A substitutional Sb impurity at the Ni site in rutile NiF2 (space group P4_2/mnm) (site fraction 1/8) was studied in r²SCAN, where its lattice constant a equals 4.726 Å, its lattice constant c equals 3.186 Å, its mean distance from the doped site to its 6 nearest neighbours equals 2.199 Å and its change in volume per atom equals 7.535 %. Within r²SCAN, a substitutional Te impurity at the As site (site 1 of 2) in Nb4AsP3 (space group Cm) (site fraction 1/4) is found to have a lattice constant a of 15.38 Å, a lattice constant b of 3.398 Å, a lattice constant c of 12.07 Å, a mean distance from the doped site to its 6 nearest neighbours of 2.699 Å and a change in volume per atom of 1.397 %. Within HSE, a substitutional Ba impurity at the Zr site in polar orthorhombic ZrO2 (site fraction 1/16) is found to have a lattice constant a of 5.319 Å, a lattice constant b of 5.105 Å, a lattice constant c of 5.170 Å, a mean distance from the doped site to its 7 nearest neighbours of 2.612 Å and a change in volume per atom of 3.635 %. Within r²SCAN, SnGe4O9 (space group C2) is found to have a lattice constant a of 7.386 Å, a lattice constant b of 11.50 Å and a lattice constant c of 4.659 Å. Within r²SCAN, Al substituting for Ga (site 4 of 6) in Ga2PSb (space group P1) (1 in 12) is found to have a lattice constant a of 4.095 Å, a lattice constant b of 7.111 Å, a lattice constant c of 10.80 Å, a mean distance from the doped site to its 4 nearest neighbours of 2.515 Å and a change in volume per atom of 0.153 %. Within r²SCAN, Al substituting for Ge in Ba2FeGe2O7 (space group P-421m) (1 in 8) is found to have a lattice constant a of 8.435 Å, a lattice constant c of 5.521 Å, a mean distance from the doped site to its 4 nearest neighbours of 1.766 Å and a change in volume per atom of -1.068 %. Within r²SCAN, Cs2TlSb (space group Imm2) is found to have a lattice constant a of 4.654 Å, a lattice constant b of 6.362 Å, a lattice constant c of 12.39 Å, a density of 5.357 g/cm³, a mean distance to the nearest neighbour of 3.460 Å and a shortest distance between two atoms of 2.995 Å. A substitutional Ta impurity at the Zn site in wurtzite ZnO (space group P6_3mc) (site fraction 1/18) was studied in r²SCAN, where its lattice constant a equals 3.294 Å, its lattice constant c equals 5.299 Å, its mean distance from the doped site to its 4 nearest neighbours equals 1.888 Å and its change in volume per atom equals 4.738 %.